{"compound": "Co2Ni7(11-20) slab", "space_group": "P-31m, #162", "system": "d_slab = 4.2 Å", "method": "DFT (r2SCAN)", "specific surface energy [J m-2]": 2.51}